Calculated properties

Al3Sc (space group Pm-3m), Ta on Al's site at the superlattice intrinsic stacking fault on (111), with a shift of 1/3[-1-12] | r²SCAN (remark: not checked against measurements) | ΔE_seg (site adjacent to the fault plane, nearest position, negative = segregation favored) -0.178 eV | minimum segregation energy among sites near the fault, negative if attractive -0.195 eV | Δγ per 1% of sites (dilute random solution estimate) -16.0 mJ/m²
Zr (space group P6₃/mmc, hexagonal), tellurium on a zirconium site at an I2-type (0001) stacking fault | PBEsol on r2SCAN geometries (remark: not checked against measurements) | ΔE_seg (site adjacent to the fault plane, nearest position, negative = segregation favored) -0.408 eV